Simulation summary

Task: estimate the rev-vdW-DF2 result for the reaction HfH(cyclo[CCHCHCHCH])(Cp)* → HfH(cyclo[CCHCHCHCH])* + (Cp)* on Hf/N-terminated HfN(100).
Answer: Hf–C distance in the transition state, breaking bond 3.23 Å, abs(ν_imag) at the TS, rigid slab 103 1/cm, net atomic Bader charges summed over the adsorbate in the transition state -1.17 e and E_ZPE(TS) − E_ZPE(IS) -0.12 eV